Computed values

LiLa<sub>2</sub>FeO<sub>6</sub> [R-3] was studied in r²SCAN+rVV10 (remark: not the ground state), where its heat of formation equals -2.85 eV/atom.
SnZrSe<sub>4</sub> [I-4] was studied in rev-vdW-DF2, where its heat of formation equals -0.61 eV/atom.
Within DFT (PBEsol), W2SiGe [Cmmm] is found to have a heat of formation of 0.27 eV/atom.
GeSc<sub>4</sub>STe<sub>6</sub> [P-3m1] was studied in DFT (LDA) (remark: doubtful: it includes the strain energy of another functional's geometry), where its heat of formation equals -1.07 eV/atom.
Within DFT (PBEsol), Sc<sub>2</sub>Sb [P4/nmm] is found to have a heat of formation of -0.84 eV/atom.
Within DFT (PBEsol), ordered HfTaSi<sub>0.25</sub>Ge<sub>0.75</sub> [Amm2] is found to have a heat of formation of -0.64 eV/atom.
FrLuTe<sub>2</sub> [P6<sub>3</sub>/mmc] was studied in optB86b-vdW (remark: doubtful: it includes the strain energy of another functional's geometry), where its heat of formation equals -1.32 eV/atom.
Within DFT (r2SCAN), Cs<sub>3</sub>SbS<sub>3</sub> [R3m] is found to have a heat of formation of -1.15 eV/atom.